Computed values

compound & symmetry & method & mean imaginary part of the interband dielectric function from 800 to 2500 nm \\
\hline
La2Pd6Ga & P-3m1 & DFT (r2SCAN) & 22 \\
CeNiSnH & Pnma & DFT (r2SCAN) & 26 \\
Ir$_3$ZrB$_2$ & P6/mmm & DFT (r2SCAN) & 27 \\
SrCu3As2 & C2/m & DFT (r2SCAN) & 14 \\
Ga$_2$Ru$_3$Sc & P-3m1 & DFT (r2SCAN) & 32 \\
GaAg$_3$Y$_4$ & R-3m & DFT (r2SCAN) & 22 \\
Pd13Tl9 & P-3m1 & DFT (r2SCAN) & 51 \\
TaHf$_5$C$_4$ & C2/m & DFT (r2SCAN) & 33 \\
Ni2RuCu & P4/mmm & DFT (r2SCAN) & 79 \\
YCuGa3 & I4mm & DFT (r2SCAN) & 37 \\
Y2Ag2Sn & P4/mbm & DFT (r2SCAN) & 32 \\
NiTa$_4$Ge & P4/mcc & DFT (r2SCAN) & 37 \\